Calculated properties

* AgAu3Sn (C2/c): DFT (PBEsol) computed energy gap 0.0 eV
* MgZr$_{4}$Cu (P4/mmm, no. 123), substitutional aluminum on the magnesium site, site fraction 1/4: HSE06 hybrid DFT mean density of states in a window of roughly ±0.4 eV centred on E$_{F}$ 0.673 states/eV per atom
* Ir$_{7}$NiSn$_{2}$Ge$_{2}$ (Cm, no. 8): HSEsol mean density of states in a window of roughly ±0.4 eV centred on E$_{F}$ 0.428 states/eV per atom
* InSb$_{3}$S$_{6}$ (Cmc2$_{1}$, no. 36): rVV10 E$_{f}$ -0.4 eV/atom